Calculated properties

(10-10) rhombohedral InScN2 surface in R-3m, film thickness 3.8 Å | vdW-DF-C09 (remark: doubtful: it includes the strain energy of another functional's geometry) | E_surf: 2.04 J/m²
LiFeAs in P4/nmm, (100) surface, 7.6 Å film | GGA-PBE | E_surf: 1.14 J/m²